First-principles data

1. pyrite-type NiAs2 in Pa-3: r2SCAN shortest Ni–As bond length 2.39 Å
2. MgHg<sub>2</sub>Te<sub>3</sub> in Cmc2<sub>1</sub>, No. 36: r2SCAN+rVV10 shortest Mg–Te bond length 2.78 Å, shortest Hg–Te bond length 2.82 Å
3. NH4Be2(BO3)F2 in R3: r2SCAN+rVV10 shortest N–H bond length 1.01 Å, shortest B–O bond length 1.37 Å, shortest Be–F bond length 1.50 Å
4. NaCuO in I4/mmm, No. 139: r2SCAN shortest Cu–O bond length 1.82 Å, shortest Na–O bond length 2.35 Å
5. BaLaAuTe<sub>3</sub> in Cmcm, No. 63: r2SCAN+rVV10 shortest Au–Te bond length 2.78 Å, shortest La–Te bond length 3.18 Å, shortest Ba–Te bond length 3.47 Å
6. Ba<sub>4</sub>Ir<sub>3</sub>TaO<sub>12</sub> in R-3m, No. 166: r2SCAN shortest Ta–O bond length 1.99 Å, shortest Ir–O bond length 2.03 Å, shortest Ba–O bond length 2.77 Å
7. CaCo<sub>2</sub>F<sub>6</sub> in P-31m, No. 162: r2SCAN+U shortest Co–F bond length 2.04 Å, shortest Ca–F bond length 2.27 Å
8. Ba2Cu2SeSF2 in P4mm: r2SCAN shortest Cu–S bond length 2.42 Å, shortest Cu–Se bond length 2.53 Å, shortest Ba–F bond length 2.62 Å
9. CsPrZnTe3 in Cmcm: r2SCAN+rVV10 shortest Zn–Te bond length 2.65 Å, shortest Pr–Te bond length 3.15 Å, shortest Cs–Te bond length 3.80 Å
10. Mg<sub>6</sub>Se<sub>5</sub>S in C2/m, No. 12: r2SCAN shortest Mg–S bond length 2.65 Å, shortest Mg–Se bond length 2.70 Å
11. MnBr2 in P-3m1: r2SCAN+U+rVV10 shortest Mn–Br bond length 2.70 Å
12. Co2Si(P2O7)2 in C2/c: r2SCAN+U shortest P–O bond length 1.49 Å, shortest Si–O bond length 1.60 Å, shortest Co–O bond length 1.99 Å
13. YbPdH<sub>3</sub> in Pm-3m, No. 221: r2SCAN shortest Pd–H bond length 1.85 Å, shortest Yb–H bond length 2.61 Å
14. Na3Mn2SbO6 in C2/m: r2SCAN+U shortest Sb–O bond length 2.01 Å, shortest Mn–O bond length 2.21 Å, shortest Na–O bond length 2.35 Å
15. SrCrSi4O10 in P4/ncc: r2SCAN+U shortest Si–O bond length 1.59 Å, shortest Cr–O bond length 1.99 Å, shortest Sr–O bond length 2.52 Å
16. cubic AgIn<sub>5</sub>S<sub>8</sub>: r2SCAN shortest Ag–S bond length 2.50 Å, shortest In–S bond length 2.52 Å
17. YAuSe<sub>2</sub> in Pmn2<sub>1</sub>, No. 31: r2SCAN+rVV10 shortest Au–Se bond length 2.43 Å, shortest Y–Se bond length 2.85 Å
18. PbFeO(BO<sub>3</sub>) in Pnma, No. 62: r2SCAN+U shortest B–O bond length 1.38 Å, shortest Fe–O bond length 1.94 Å, shortest Pb–O bond length 2.34 Å
19. Ti<sub>5</sub>Se<sub>4</sub> in I4/m, No. 87: r2SCAN shortest Ti–Se bond length 2.60 Å
20. Li<sub>2</sub>Cu<sub>2</sub>TeO<sub>6</sub> in C2/m, No. 12: r2SCAN shortest Te–O bond length 1.93 Å, shortest Cu–O bond length 1.95 Å, shortest Li–O bond length 2.04 Å
21. MgZnTe<sub>2</sub> in P3m1, No. 156: r2SCAN+rVV10 shortest Zn–Te bond length 2.64 Å, shortest Mg–Te bond length 2.74 Å
22. NaBaPdH<sub>3</sub> in P6<sub>3</sub>/mmc, No. 194: r2SCAN shortest Pd–H bond length 1.73 Å, shortest Na–H bond length 2.33 Å, shortest Ba–Pd bond length 3.03 Å
23. MgNiP<sub>2</sub>O<sub>7</sub> in C2, No. 5: r2SCAN+U shortest P–O bond length 1.52 Å, shortest Mg–O bond length 2.04 Å, shortest Ni–O bond length 2.04 Å
24. CoGe(BO3)2 in R-3: r2SCAN+U shortest B–O bond length 1.38 Å, shortest Ge–O bond length 1.90 Å, shortest Co–O bond length 2.13 Å